With r²SCAN, we obtain for La8RuAu2 in C2/m an unscreened free-electron (Drude) plasma energy of 2.36 eV, a smallest principal Drude plasma energy ħω_p of 1.88 eV, a lowest plasmon frequency of 10.73 eV, a localized surface plasmon resonance quality factor −ε1/ε2 at 633 nm of 0.40, a percentage of solar radiation absorbed by an opaque slab of 36 % and a daylight transmission at 10 nm thickness of 25 %. With r²SCAN, we obtain for Ba2Pt6GeB in R-3m a shear elastic modulus of 28.1 GPa, a Young modulus of 78.6 GPa, a Poisson ratio (ν) of 0.40, a crystallographic density Dx of 13.1 g/cm3, a bulk modulus −V(∂P/∂V) of 122 GPa and an elastic anisotropy (universal index) of 1.0. Calculations on CaCrRuP2 in I-4m2 with r²SCAN yield an enthalpy of formation of -0.89 eV atom⁻¹. With r²SCAN, we obtain for In2 Pt2 Sr1 in I4/mmm, No. 139 an unscreened free-electron (Drude) plasma energy of 5.85 eV, a smallest principal Drude plasma energy ħω_p of 5.48 eV, a lowest plasmon frequency of 11.73 eV, a localized surface plasmon resonance quality factor −ε1/ε2 at 633 nm of 0.73, a percentage of solar radiation absorbed by an opaque slab of 35 % and a daylight transmission at 10 nm thickness of 42 %. Calculations on B4 Cs2 S9 Si1 in C2, No. 5 with r2SCAN+rVV10 yield an effective mass of electrons of 1.80 mₑ. Calculations on Ti2Pd2Cu2InGa in P-4m2 with r²SCAN yield an absorptive part of the interband relative permittivity at 3 eV of 17 and an absorptive part of the interband relative permittivity at 5 eV of 9.6. Calculations on Cr3V(PO4)6 in P1 with r2SCAN+U yield a volume magnetization μ0M of 0.14 T. Calculations on beta-CsBiS2 with r2SCAN+rVV10 yield a shortest Bi–S distance of 2.54 Å and a shortest Cs–S distance of 3.53 Å. With r²SCAN, we obtain for Pd1 Pt2 Sc1 in P4/mmm, No. 123 an absorptive part of the interband relative permittivity at 0.5 eV of 19, an absorptive part of the interband relative permittivity at 0.75 eV of 20, an absorptive part of the interband relative permittivity at 1 eV of 22, an absorptive part of the interband relative permittivity at 1.25 eV of 17, an absorptive part of the interband relative permittivity at 1.5 eV of 17 and an absorptive part of the interband relative permittivity at 2 eV of 33. Calculations on Zr3NiRh2Zn3 in P-62m with r²SCAN yield an elastic constant C11 of 196 GPa, an elastic constant C12 of 121 GPa, an elastic constant C13 of 136 GPa, an elastic constant C33 of 173 GPa and an elastic constant C44 of 66.5 GPa. Calculations on Fr1 Pd2 Sb1 in Pmmn, No. 59 with r2SCAN+rVV10 yield a Vzz at the Fr nucleus of -33.4 ×10²¹ V/m², an EFG asymmetry parameter η at the Fr site of 0.12, a Vzz at the Pd nucleus of 6.49 ×10²¹ V/m², an EFG asymmetry parameter η at the Pd site of 0.21, an unsigned quadrupole coupling constant (QCC) of Pd of 104 MHz and a highest-frequency Pd NQR line of 30.8 MHz. Calculations on ScAlCO in P63mc with r²SCAN yield an unsigned quadrupole coupling constant (QCC) of O of 1.15 MHz and a highest-frequency O NQR line of 0.346 MHz. With r²SCAN, we obtain for Ga4 Rh5 Ti1 in P4/mmm, No. 123 a ρλ along the worst axis of 22.7 ×10⁻¹⁶ Ω m². Calculations on Al1 As2 Na3 in Ibam, No. 72 with r²SCAN yield a Vzz at the Al nucleus of -0.23 ×10²¹ V/m², an EFG asymmetry parameter η at the Al site of 0.98, an unsigned quadrupole coupling constant (QCC) of Al of 0.830 MHz, a highest-frequency Al NQR line of 0.220 MHz, a Vzz at the As nucleus of -8.07 ×10²¹ V/m² and an EFG asymmetry parameter η at the As site of 0.18. Calculations on Cl1 Dy1 H2 O2 in P21/m, No. 11 with r2SCAN+rVV10 yield a Dy 5d PDOS per atom integrated over occupied states of 1.2, a centre of gravity of the occupied Dy 5d states with respect to the top of the valence band of -2.82 eV, an O 2p PDOS per atom integrated over occupied states of 4.9, a centre of gravity of the occupied O 2p states with respect to the top of the valence band of -2.77 eV, a H 1s PDOS per atom integrated over occupied states of 0.3 and a centre of gravity of the occupied H 1s states with respect to the top of the valence band of -5.51 eV. Calculations on Co2 Ta3 Ti1 in Fmm2, No. 42 with r²SCAN yield a Ti 3d PDOS per atom integrated over occupied states of 2.9, a titanium 3d band centre (filled states only, Fermi level at zero) of -1.64 eV, a Ta 5d PDOS per atom integrated over occupied states of 4.1, a tantalum 5d band centre (filled states only, Fermi level at zero) of -2.18 eV, a Co 3d PDOS per atom integrated over occupied states of 7.9 and a cobalt 3d band centre (filled states only, Fermi level at zero) of -2.16 eV. Calculations on Cr1 Fe1 Ir2 in Pmmm, No. 47 with r²SCAN yield an electronic density of states at the Fermi level N(EF) of 0.47 per eV per atom. Calculations on Co2 Ga1 Zr5 in I4/mcm, No. 140 with r²SCAN yield an average Zr Bader charge of 1.13 e, an average Co Bader charge of -1.88 e and an average Ga Bader charge of -1.89 e. Calculations on Ca1 Cr1 La1 O6 Ti1 in Pc, No. 7 with r2SCAN+U yield a K/G of 1.85, a P-wave velocity VP of 7.79 km s⁻¹, a shear sound velocity of 4.37 km s⁻¹, a Debye velocity of 4.86 km s⁻¹, a TD of 641 K and a κph,min of 1.8 W/(m·K). Calculations on Co2 Ni7 in P-31m, No. 162 with r²SCAN yield an optical reflectivity R at 450 nm of 68 %, an optical reflectivity R at 550 nm of 65 %, an optical reflectivity R at 633 nm of 67 % and an optical reflectivity R at 650 nm of 68 %. With r²SCAN, we obtain for CuMgP2O7 in P-1 a DOS effective mass md* of the conduction band of 13 mₑ, a conduction band effective density of states Nc at room temperature of 1.2e+21 cm^-3, a gap to the next-higher conduction band in the same spin channel of 0.00 eV, an effective hole mass of 30 mₑ, a hole density-of-states effective mass of 18 mₑ and an effective density of states for holes at room temperature of 1.8e+21 cm^-3. Calculations on Ac1 H1 Pd1 Sb1 in P3m1, No. 156 with r²SCAN yield a C_abs/V of a small sphere in water (400–700 nm) of 14 μm²/μm³ and a C_abs/V of a small sphere in water (700–1350 nm) of 13 μm²/μm³. With r2SCAN+SOC, we obtain for Cr3CoB3 in Cmcm a magnetic anisotropy energy density of 0.30 MJ/m³ and a MAE of 0.038 meV per magnetic atom. With r²SCAN, we obtain for Mo4 Nb5 Pt1 in P4/mmm, No. 123 a ρλ along the worst axis of 14.9 ×10⁻¹⁶ Ω m².